Calculated properties

Compound	Case	Functional	Remark	Estimated outward kinetic energy of the ejected Mo atom after a recoil of 8.426 eV [eV]	Estimated outward kinetic energy of the ejected Mo atom after a recoil of 12.2 eV [eV]
(110) surface of molybdenum, initially bare, with 14.3 hydrogen atoms added per square nanometer	recoil ejection of MoH from the surface, kick along the outward normal to the entire MoH group with the ligands it shares with neighbours, 10 Mo–Mo, 2 Mo–H and 2 H–Mo surface bonds, Mo 1.08 Å beneath the top atom, cell area 0.84 nm², 0 K	r2SCAN molecular dynamics	not checked against measurements	0.10	3.98